{"formula": "Sr4Mn3O8Cl2", "sg": "I4/mmm", "xc": "DFT (r2SCAN)", "theoretical density [g/cm³]": 4.95, "E_compound − E_competing phases [meV per atom]": -4, "cohesive energy [eV per atom]": 5.16}
{"formula": "Cs3RbPb4", "sg": "Cmcm", "xc": "DFT (r2SCAN)", "theoretical density [g/cm³]": 5.30, "E_compound − E_competing phases [meV per atom]": 47, "cohesive energy [eV per atom]": 2.11}
{"formula": "B2 Os4 Rh1 Ta2 Ti1", "sg": "P4/mbm", "xc": "DFT (PBE)", "theoretical density [g/cm³]": 16.13, "cohesive energy [eV per atom]": 7.86, "DOS(EF) [per eV per atom]": 0.23}
{"formula": "Br2 Pb4 S3", "sg": "Cmcm", "xc": "r²SCAN+rVV10", "theoretical density [g/cm³]": 6.92, "E_compound − E_competing phases [meV per atom]": 36, "cohesive energy [eV per atom]": 3.50}